DFT results

Task: estimate the r2SCAN+rVV10 result for In(NMe2)3 adsorbed on bare wurtzite ZnO(10-10) (coverage 0.54 per nm², intact).
Answer: min. d(In–O), adsorbate In to surface O 2.19 Å, min. d(N–Zn), adsorbate N to surface Zn 2.05 Å, largest adsorption-induced change in In-N bond length 0.225 Å and largest adsorption-induced change in C-N bond length 0.031 Å